Calculated properties

K₂TaO₃(OH) [Cm] was studied in r²SCAN, where its elastic shear modulus equals 41 GPa and its Young's modulus equals 102 GPa.

Within r²SCAN, GdScBe2Si2 [P-3m1] is found to have an elastic shear modulus of 84.5 GPa and a Young's modulus of 198 GPa.

Within r²SCAN+rVV10, KSc(CO₃)₂ [R3̄] is found to have an elastic shear modulus of 28 GPa and a Young's modulus of 71 GPa.

Within GGA-PBE, Sc₂ZrNi₄Si₄ [Immm] is found to have an elastic shear modulus of 99 GPa and a Young's modulus of 243 GPa.

cubic Laves phase ScCo₂ (no spin) was studied in GGA-PBE, where its elastic shear modulus equals 71 GPa and its Young's modulus equals 185 GPa.

Within r²SCAN, cerium niobate [C2/c] is found to have an elastic shear modulus of 48 GPa and a Young's modulus of 126 GPa.

α-titanium monoxide was studied in r²SCAN+U, where its elastic shear modulus equals 110 GPa and its Young's modulus equals 275 GPa.

Within r²SCAN+rVV10, Tl₂HgSnTe₄ [I4̄2m] is found to have an elastic shear modulus of 15 GPa and a Young's modulus of 37 GPa.